reaction SiCl* → Cl* + Si* on Ni-terminated δ-Ni2Si(100) (axes b < a < c) precovered with 3.8 SiCl per nm², 1.05 nm² surface supercell; rev-vdW-DF2; Si-Cl bond length in the transition state (breaking bond) 2.46 Å; imaginary frequency of the transition state (magnitude, rigid slab) 53 cm^-1; net charge on the adsorbate at the saddle point (Bader partitioning) 0.15 e; ZPE correction to the forward barrier -0.02 eV